{"formula": "monoclinic Pd6LaSi3", "sg": "P21/m, #11", "xc": "r²SCAN", "volume per atom [Å3/atom]": 16.8}
{"formula": "orthorhombic HfY3N4", "sg": "Cmmm, #65", "xc": "the RPA on the bulk modulus (on r²SCAN's orbitals)", "random phase approximation (RPA) bulk modulus B [GPa]": 196}
{"formula": "trigonal Al2Mn3MoC2", "sg": "P3m1, #156", "case": "double counting: fixed, bands: r2scan, kelvin: 600", "xc": "r²SCAN+DMFT at 600 K with a fixed double counting", "smaller of the magnetic-ion shares of the valence and conduction band edge states in DMFT, taken as 0 when no gap exists or a wide band sets it [%]": 0.00}
{"formula": "tetragonal MnCuLiGeO4", "sg": "I-4, #82", "xc": "r²SCAN+U", "theoretical direct gap Eg^dir [eV]": 1.20}
{"formula": "monoclinic Co4Cr2P3", "sg": "Pm, #6", "xc": "r²SCAN", "bulk modulus B [GPa]": 194}
{"formula": "triclinic Nb3YC3", "sg": "P1, #1", "xc": "GGA-PBEsol", "volume per atom [Å3/atom]": 13.5}
{"formula": "hexagonal Rh2MnCuO5", "sg": "P-6m2, #187", "xc": "r²SCAN+U", "theoretical bandgap [eV]": 0.32}
{"formula": "tetragonal Fe3CaO4", "sg": "I-42m, #121", "xc": "r²SCAN", "bulk modulus B [GPa]": 134}
{"formula": "monoclinic MoY2O5", "sg": "P2/m, #10", "xc": "r²SCAN", "magnetic moment per atom [Bohr magnetons per atom]": 0.00}
{"formula": "monoclinic TaFe2Cu2LiCs2Se8", "sg": "P2, #3", "xc": "r²SCAN", "magnetic moment per atom [Bohr magnetons per atom]": 0.00}
{"formula": "orthorhombic Ir2OS3", "sg": "Pnma, #62", "xc": "r²SCAN+rVV10", "formation energy from the elements [eV per atom]": -0.58}
{"formula": "triclinic AlHg3CuO5", "sg": "P1, #1", "xc": "r²SCAN+rVV10", "largest atom-resolved magnetic moment [Bohr magnetons]": 0.60, "Js [T]": 0.00, "E(lowest non-FM order) − E(FM) [meV per magnetic atom]": -27}
{"formula": "tetragonal Zn3AgO4", "sg": "P42/mmc, #131", "xc": "r²SCAN", "magnetic moment per atom [Bohr magnetons per atom]": 0.00}
{"formula": "tetragonal ZnO", "sg": "P42/mnm, #136", "xc": "r²SCAN+rVV10", "modulus of elasticity in shear [GPa]": 32, "E-modulus [GPa]": 89, "measured": "ZnO (P63mc): Young's modulus 123.6 GPa (single crystal, 298 K); ZnO (wurtzite, P63mc): shear modulus 44 GPa (ceramic)"}
{"formula": "hexagonal VHfSr2C2N2", "sg": "P63/mmc, #194", "xc": "r²SCAN", "modulus of elasticity in shear [GPa]": 105, "E-modulus [GPa]": 256}
{"formula": "Co3Ni4", "sg": "Immm", "xc": "r²SCAN", "formation energy from the elements [eV per atom]": -0.01}
{"formula": "trigonal ReHgCl6", "sg": "P3112, #151", "xc": "HSE", "theoretical direct gap Eg^dir [eV]": 2.56}
{"formula": "triclinic CoCuBi2O6", "sg": "P1, #1", "xc": "HSE06+D3", "theoretical direct gap Eg^dir [eV]": 2.15, "ρ [g/cm^3]": 8.59}
{"formula": "IrWO5", "sg": "P21/c", "xc": "r²SCAN+rVV10", "ρ [g/cm^3]": 9.09, "formation energy ΔEcp relative to the most competing phases [meV/atom]": 110, "crystal binding energy relative to isolated atoms [eV per atom]": 5.97, "density of states at the Fermi energy [per eV per atom]": 0.18}
{"formula": "monoclinic La2SiO4", "sg": "P21/c, #14", "xc": "r²SCAN", "ρ [g/cm^3]": 5.14, "formation energy ΔEcp relative to the most competing phases [meV/atom]": 260, "crystal binding energy relative to isolated atoms [eV per atom]": 6.55, "density of states at the Fermi energy [per eV per atom]": 0.23}
{"formula": "trigonal Sn3Si3Bi", "sg": "P3m1, #156", "xc": "r²SCAN", "volume per atom [Å3/atom]": 29.3}
{"formula": "orthorhombic Ni2Gd2O5", "sg": "Pbam, #55", "xc": "r²SCAN+U", "ρ [g/cm^3]": 8.09}
{"formula": "Ni2GeO4", "sg": "Fd-3m", "xc": "r²SCAN+U", "volume per atom [Å3/atom]": 10.0}
{"formula": "monoclinic InLi4O2", "sg": "C2/m, #12", "xc": "r²SCAN", "volume per atom [Å3/atom]": 11.1}
{"formula": "trigonal ordered Sc0.2In0.8N", "sg": "P3m1, #156", "xc": "r²SCAN", "formation energy from the elements [eV per atom]": -0.47}
{"formula": "KBa2SrCrTiRu2O12", "sg": "Cmme", "xc": "r²SCAN+U", "largest atom-resolved magnetic moment [Bohr magnetons]": 2.27, "Js [T]": 0.14, "E(lowest non-FM order) − E(FM) [meV per magnetic atom]": -200}
{"formula": "monoclinic Mo2B2O9", "sg": "P21/c, #14", "xc": "HSE", "theoretical direct gap Eg^dir [eV]": 3.72}
{"formula": "tetragonal VScCoS4", "sg": "I-42d, #122", "xc": "r²SCAN+rVV10", "ρ [g/cm^3]": 3.61, "formation energy ΔEcp relative to the most competing phases [meV/atom]": 49, "crystal binding energy relative to isolated atoms [eV per atom]": 5.12}
{"formula": "tetragonal NbCo2SrN3", "sg": "P4/nmm, #129", "xc": "r²SCAN", "ρ [g/cm^3]": 6.52, "formation energy ΔEcp relative to the most competing phases [meV/atom]": 228, "crystal binding energy relative to isolated atoms [eV per atom]": 5.11, "density of states at the Fermi energy [per eV per atom]": 0.42}
{"formula": "tetragonal SnMnIr2", "sg": "I-4m2, #119", "xc": "r²SCAN", "largest atom-resolved magnetic moment [Bohr magnetons]": 3.78, "Js [T]": 0.00, "absolute spin polarisation at the Fermi level [%]": 0.00, "E(lowest non-FM order) − E(FM) [meV per magnetic atom]": -92}
{"formula": "tetragonal PbCo", "sg": "P4/nmm, #129", "xc": "r²SCAN", "ρ [g/cm^3]": 10.64, "formation energy ΔEcp relative to the most competing phases [meV/atom]": 326, "crystal binding energy relative to isolated atoms [eV per atom]": 3.45, "density of states at the Fermi energy [per eV per atom]": 0.86}
{"formula": "trigonal CdSr2O3", "sg": "P-3m1, #164", "case": "(01-13) facet", "xc": "r²SCAN+rVV10", "surface formation energy [J m-2]": 1.00}